baddeleyite (ZrO₂), aluminum-chlorine pair (Al(Zr)–Cl(O)), charge +1, spin 1/2, on the O site with 3 Zr at a mean 2.09 Å, about C1 symmetry, nucleus: Zr with 7 O at 2.01 to 2.41 Å, 2.17 Å from the atom with the most spin by HSE06 (remark: this charge is never the stable one; the isotropic part lacks core polarization) → b(⁹¹Zr) (axial hf coupling, A∥ = a + 2b) -0.44 MHz